Simulation summary

Task: estimate the HSE result for the Ta_Mo–O_S pair in 2H-molybdenum disulphide.
Answer: net spin moment at charge -1 0 μB

Task: estimate the r2SCAN with HSE06 band edges result for the point defect Vac_Ge in Ti3GeO8 in C222 (in the growth that favours it most) (remark: further charges may be stable).
Answer: ΔEf(q = +2) with the Fermi energy at the VBM 4.18 eV, ΔEf(q = +1) with the Fermi energy at the VBM 4.78 eV, ΔEf(q = 0) with the Fermi energy at the VBM 5.80 eV, ΔEf(q = -1) with the Fermi energy at the VBM 7.69 eV, ΔEf(q = -2) with the Fermi energy at the VBM 9.82 eV and ΔEf(q = -4) with the Fermi energy at the VBM 12.53 eV

Q: What does r2SCAN+rVV10 with HSE06 band edges give for the point defect Vac_Zn in ordered Cd0.5Zn0.5Se in I-42d (remark: further charges may be stable)?
A: The zero-phonon line energy E_ZPL for capture of an electron by the defect with charge -1 is 1.02 eV, the dFC (electron capture, initial charge state -1) is 0.39 eV, the mean energy of the phonons coupled to electron capture by a center of charge -1 is 15 meV, the lower bound on the electron–phonon coupling strength (Huang–Rhys S) for electron capture at defect charge -1 is 26.2, the classical nonradiative multiphonon (NMP) barrier for electron capture in charge state -1 is 0.25 eV and the emission maximum assuming radiative electron capture by a center of charge -1 is 0.63 eV.

Q: What does r²SCAN give for L12 CrPt3 (100) in Pm-3m (outermost layer 2 Pt, subsurface CrPt)?
A: The work function Φ is 5.41 eV.

Q: What does r²SCAN give for Sn2TaNbS4 (10-11) in P-6m2 (outermost layer Ta, subsurface S)?
A: The work function Φ is 4.17 eV.

Q: What does r2SCAN with HSE06 band edges give for the point defect Vac_O in NbO2 (niobium dioxide) in P21/c (site 4e at 0.12 0.73 0.4, in the growth that favours it most) (remark: further charges may be stable)?
A: The ΔEf(q = +2) with the Fermi energy at the VBM is 2.09 eV, the ΔEf(q = +1) with the Fermi energy at the VBM is 1.55 eV and the ΔEf(q = 0) with the Fermi energy at the VBM is 2.15 eV.

Task: estimate the HSE result for interstitial H (H_i) diffusion in zinc blende ZnS (+1 charge state).
Answer: ΔEm for 3D migration 0.64 eV

Task: estimate the r2SCAN+rVV10 with HSE06 band edges result for Nb on W's site in I-Cu2WS4 in I-42m.
Answer: N_unpaired (q = 0) 1 and N_unpaired (q = -1) 0.00

Task: estimate the r²SCAN result for La3NbO7 (110) in C2221 (outermost layer O, subsurface O and 2 O, from the bulk band edges).
Answer: IP 6.45 eV

Task: estimate the r²SCAN result for Sr4Ti4O11 in Amm2.
Answer: saturation magnetic polarisation Js 0.090 T and spin polarization of the density of states at the Fermi level 58 %

Task: estimate the r²SCAN result for the (001) surface of YCoC in P42/mmc (ending in half a plane of CoC over Y).
Answer: shift of the outer Co atoms toward the vacuum, relative to the slab midplane -0.21 Å and shift of the outer C atoms toward the vacuum, relative to the slab midplane -0.17 Å

Task: estimate the r2SCAN with HSE06 band edges result for vanadium replacing Sn in Cd2SnGeP4 in I-4 (in the growth that favours it most).
Answer: formation energy (EF = Eg/2) 1.39 eV

Task: estimate the r²SCAN result for the (100) facet of MnN (manganese mononitride) in F-43m (outermost layer half a layer of N, subsurface Mn).
Answer: work function Φ 5.16 eV

Task: estimate the r2SCAN with HSE06 band edges result for the point defect Zn_i in ZnP2S6 in C2/c (remark: further charges may be stable).
Answer: emission FWHM at 300 K for electron capture in charge state +1 0.48 eV

Task: estimate the r²SCAN result for hexagonal BaVSe3 (10-10) in P63/mmc (outermost layer BaSe, subsurface 2 Se).
Answer: surface energy γ 0.29 J/m2

Task: estimate the r²SCAN result for CuCr2O6 (01-1) in P-1 (outermost layer O, subsurface Cr).
Answer: half the trace of the surface stress tensor (tensile positive) 0.6 N/m

Task: estimate the HSE result for a disordered solid solution of Al1.792Ga0.208O3 in R-3c.
Answer: calculated E_gap 7.46 eV

Q: What does r2SCAN with HSE06 band edges give for the point defect Lu_Nb in fergusonite lutetium niobate in C2/c (remark: further charges may be stable)?
A: The N_unpaired (q = 0) is 0.00, the N_unpaired (q = -1) is 1 and the N_unpaired (q = -2) is 0.00.

Q: What does r²SCAN give for Ruddlesden–Popper bilayer strontium ruthenate (103) in I4/mmm (outermost layer half a layer of O, subsurface Sr)?
A: The work function Φ is 3.10 eV.

Q: What does r2SCAN with HSE06 band edges give for the point defect F_O in Na2HgO2 in I4/mmm (in the growth that favours it most)?
A: The ΔEf(q = +1) with the Fermi energy at the VBM is 0.05 eV, the ΔEf(q = 0) with the Fermi energy at the VBM is 1.55 eV and the ΔEf(q = -1) with the Fermi energy at the VBM is 3.89 eV.

Q: What does r2SCAN+rVV10 give for ScPSe4 in P-1?
A: The layer exfoliation energy is 16.2 meV Å⁻², the energy per atom required to isolate a layer from the bulk is 59 meV/atom, the ionisation energy of the monolayer is 6.19 eV and the χ (monolayer) is 4.66 eV.

Q: What does HSE give for As on Si's site next to N on Si's site in diamond cubic Si in Fd-3m?
A: The net spin moment at charge 0 is 0 μB.

Task: estimate the r²SCAN result for the neutral point defect Vac_O in chopinite trimagnesium phosphate in P21/c (site 4e at 0.44 0.69 0.82, O-rich).
Answer: defect formation energy 5.15 eV

Task: estimate the HSE result for a disordered solid solution of Cu2Zn0.375Mg0.625SiS4 in Pmn21.
Answer: calculated band-gap energy (incl. SOC) 2.83 eV and calculated band gap bowing parameter 0.35 eV

Q: What does HSE give for the (110) surface of C24H28Nd2O26 in P-1 (ending in O (out of 4 O) over 3 H (out of CH4O), CHO (out of CH4O), 3 O (out of 4 O) and H, from the bulk band edges) (remark: 4f levels left out)?
A: The IP is 5.70 eV.

Q: What does r²SCAN give for Cu3AsSe2S2 (001) in C2 (outermost layer Se, subsurface Cu)?
A: The work function Φ is 5.60 eV.

Task: estimate the DD-RSH-CAM result for Tb on Zn's site in RbZnBe3F9 in P-6c2 (remark: 4f levels left out).
Answer: (−/+) CTL above the VBM 11.93 eV and (−/+) CTL below the CBM 2.15 eV

Task: estimate the HSE result for the (100) facet of AgS2O6F2 (silver(II) fluorosulfate) in P21/c (outermost layer O, subsurface SOF, from the bulk band edges).
Answer: electron affinity 7.64 eV

Task: estimate the r²SCAN result for Ba6Ga5O (10-11) in R-3c (outermost layer half a layer of O, subsurface Ga).
Answer: work function Φ 2.76 eV

Task: estimate the r²SCAN result for CaPtSi (110) in P213 (outermost layer half a layer of Ca, subsurface CaPtSi).
Answer: half the trace of the surface stress tensor (tensile positive) 0.4 N/m

Task: estimate the r²SCAN result for the (100) facet of LiYW2O8 (lithium yttrium tungstate) in P2/c (outermost layer O, subsurface half a layer of Li and O).
Answer: surface energy γ 0.47 J/m2

Task: estimate the r²SCAN result for CaZnGe (10-10) in P63/mmc (outermost layer 2 Ca, subsurface ZnGe and, on the other side, outermost layer ZnGe, subsurface ZnGe).
Answer: surface energy averaged over both terminations 1.27 J/m2 and isotropic part of the mean tensile surface stress 1.1 N/m